DFT results

When TaPt2Al5 (#139) is calculated with EAM (force field) (remark: doubtful: it relaxed to a cell whose proportions differ from the given one's by over 8%; without LO-TO splitting), the highest zone-center phonon frequency is 300 cm⁻¹.
When ZnIn3AsSe4 (P1) (P1 order with 39% unlike pairs) is calculated with DFT (r2SCAN), the volume is 28.0 Å³ per atom.